With r²SCAN+rVV10, we obtain for FrGdCdTe3 [Cmcm] a francium electric field gradient (V_zz) of 9.08 ×10²¹ V/m², an EFG asymmetry parameter η at the Fr site of 0.11, a gadolinium electric field gradient (V_zz) of 6.65 ×10²¹ V/m², an EFG asymmetry parameter η at the Gd site of 0.04, an abs(C_Q) for Gd of 204 MHz and a highest Gd NQR frequency of 102 MHz.

With HSE06, we obtain for VFeLaSrO₆ [P1] a calculated band gap of 2.4 eV.

With r²SCAN+rVV10, we obtain for AgBaSb₂ [P4/nmm] a density of states at the Fermi level with spin-orbit coupling of 0.70 per eV per atom.

With r²SCAN+rVV10, we obtain for Ba₈As₅F [I4̄] a theoretical density of 5.22 g/cm^3.

Calculations on GaNiFeV [I4̄m2] with r2SCAN yield an optical absorption per unit volume of a small spherical particle in water between 400 and 700 nm of 11 μm²/μm³ and an optical absorption per unit volume of a small spherical particle in water between 700 and 1350 nm of 3.9 μm²/μm³.

Calculations on C12H10O4S2 [P-1] with r²SCAN+rVV10 yield an occupation n_2p per C atom of 2.6, a normalized first moment of the occupied C 2p projected density of states about the VBM of -5.29 eV, an occupation n_1s per H atom of 0.7, a normalized first moment of the occupied H 1s projected density of states about the VBM of -5.81 eV, an occupation n_2p per O atom of 4.4 and a normalized first moment of the occupied O 2p projected density of states about the VBM of -4.08 eV.

With r²SCAN+U, we obtain for VHP₂O₇ [P2₁] an effective density of states in the valence band at room temperature of 2.5e+20 cm⁻³, an energy separation to the next valence band of the same spin of 0.00 eV and an absolute energy difference between the majority- and minority-spin VBMs of 1.79 eV.

Calculations on La₂RbBr₆ [C2/m] with r²SCAN+rVV10 shifted to the HSE06 gap yield a refractive index extrapolated to infinite wavelength of 2.69, an electronic contribution to the dielectric constant of 7.22, a real refractive index (589 nm) of 1.98, a Δn (long-wavelength limit) of 1.665, a 589 nm birefringence of 0.149 and a photon energy hν at the 1 per micron onset of direct absorption of 0.91 eV.

Calculations on In₂Ag₄MgSr [R3̄m] with r2SCAN yield an ε″ (interband, 0.5 eV) of 78, an ε″ (interband, 0.75 eV) of 37, an ε″ (interband, 1 eV) of 23, an ε″ (interband, 1.25 eV) of 22, an ε″ (interband, 1.5 eV) of 17 and an ε″ (interband, 2 eV) of 11.

Calculations on Y₈Sb₄AsSe₃ [R3̄m] with r²SCAN+rVV10 yield a real part of the dielectric function at 633 nm of 7.3 and an absorptive part ε_2 of the complex permittivity for 633 nm light of 6.2.

Calculations on CoGeS [P2₁] with r2SCAN yield a CBM effective mass of 1.90 m0.

Calculations on In₂Sc [Cmmm] with r2SCAN yield a resistivity–mean free path product along the worst axis of 23.3 ×10⁻¹⁶ Ω m².